First-principles data

formula	space group	case	experimental value	theory	remark	εs
zinc-blende AlAs	F-43m	+1.2% uniaxial strain along [001]	unstrained AlAs (zincblende, F-43m): static permittivity 10.1 (300 K)	PBE	-	12
ordered Hf0.5Zr0.5O2	Cmmm	+6.75% shear deformation between [100] and [010]	Hf0.5Zr0.5O2 (alloy, mixed orthorhombic/tetragonal): static permittivity 61 (298 K, 10 nm ALD film, oxygen-deficient (0.1 s ozone dose), 1 kHz, zero bias, small-signal capacitance)	PBE	-	34
CuScO2	P63/mmc	on the lattice of CuGaO2	-	PBEsol	-	12
ordered Cs0.5Na0.5Cl	Cmcm	-	-	PBEsol	-	7
zinc-blende BeSe	-	-	-	PBEsol	-	8
WSeTe	P63mc	-2.25% isotropic strain within the (0001) plane	-	r2SCAN+D3(BJ)-ATM	-	14
YAlO3	R-3c	+3.38% shear deformation between [0001] and [1-100]	unstrained YAlO3 (Pnma): static permittivity 16 (300 K, at 10 GHz)	PBEsol	doubtful	52
In2Al3P5	Imm2	+2% biaxial strain in the (100) plane, other dimensions held	-	PBEsol	doubtful	12